First-principles data

Formula & System & Theory & Remark & Result \\
\hline
α-cristobalite SiO2(101) surface with 4.9 single silanol groups per nm² & O atom (in Cl3H2HfO3Ti; bonded to H, Hf and Ti) of the adsorbed product of the step Hf-O-H* + TiCl4 → Hf-O-TiCl3* + HCl (earlier: HfCl4 binds at O-H and loses Cl as HCl, then H2O replaces the grafted group's Cl with OH, releasing HCl (three times)), 0.61 nm⁻² coverage & r2SCAN ΔSCF on r2SCAN+rVV10 geometries & its lab check passed, but had no case like this; the product may have lower forms & core-level O 1s binding energy (from the vacuum level of the adsorbate-free surface, calibrated to one measured line) 538.25 eV; core-level O 1s binding-energy shift (relative to the substrate's own line) 0.28 eV; initial-state part of the O 1s shift (relative to the substrate's own line) 0.55 eV; final-state (screening) part of the O 1s shift (relative to the substrate's own line) -0.27 eV \\
amorphous HfO2 surface with F at an areal density of 6.7 atoms/nm² & O atom (in C2H3O2; bonded to C, and to Hf of the surface; one of 2 alike) of reacted acetic acid (split into C2H3O2 (on Hf) and H (on O)), 0.84 nm⁻² coverage & PBEsol ΔSCF on r2SCAN+rVV10 geometries & its lab check passed, but had no case like this; one small patch, and a learned potential made the glass; the surface is metastable, as it has a lower form; other products may be lower & core-level O 1s binding energy (from the vacuum level of the adsorbate-free surface, calibrated to one measured line) 537.89 eV; core-level O 1s binding-energy shift (relative to the substrate's own line) 2.12 eV \\
amorphous Al2O3 surface with OH at an areal density of 7.2 nm⁻² & O atom (bonded to C, and to Al of the surface) of intact adsorbed tBuCOOH, 0.90 nm⁻² coverage & PBEsol ΔSCF on r2SCAN+rVV10 geometries & one small patch, and a learned potential made the glass; the surface is metastable, as it has a lower form & core-level O 1s binding energy (from the vacuum level of the adsorbate-free surface, calibrated to one measured line) 538.29 eV; core-level O 1s binding-energy shift (relative to the substrate's own line) 2.25 eV \\